Simulation summary

C$_2$H$_6$NaO$_3$PSe (space group #14) | r2SCAN+rVV10 | bulk over shear modulus 1.45 | longitudinal sound speed 2.89 km/s | transverse sound speed 1.73 km/s | mean sound speed 1.92 km/s | Debye temperature 255 K | minimum lattice thermal conductivity 0.71 W/(m K)
HfScZr$_6$ (space group #38) | r²SCAN (remark: metallic, and in good metals electrons carry most of the heat) | bulk over shear modulus 1.93 | longitudinal sound speed 4.76 km/s | transverse sound speed 2.64 km/s | mean sound speed 2.94 km/s | Debye temperature 306 K | minimum lattice thermal conductivity 0.68 W/(m K)
DyPo (space group Fm-3m) | r2SCAN+rVV10 (remark: metallic, and in good metals electrons carry most of the heat) | bulk over shear modulus 3.89 | longitudinal sound speed 2.90 km/s | transverse sound speed 1.27 km/s | mean sound speed 1.43 km/s | Debye temperature 136 K | minimum lattice thermal conductivity 0.31 W/(m K)
C$_{11}$H$_7$Cl$_2$NS (space group #4) | r2SCAN+rVV10 | bulk over shear modulus 2.28 | longitudinal sound speed 3.38 km/s | transverse sound speed 1.78 km/s | mean sound speed 1.99 km/s | Debye temperature 262 K | minimum lattice thermal conductivity 0.75 W/(m K)